Simulation summary

Compound	Space group	Method	Softest optical mode frequency at q = 0 (negative if unstable) [cm⁻¹]
1T-PtSe2	P-3m1	LDA	164.4